{"formula": "Cu2Al2Te3Se", "sg": "C2", "case": "Er on Cu's site", "xc": "r2SCAN+rVV10 with HSE06 band edges", "remark": "further charges may be stable", "emission bandwidth at 300 K for electron capture by a center of charge +2 [eV]": 0.35}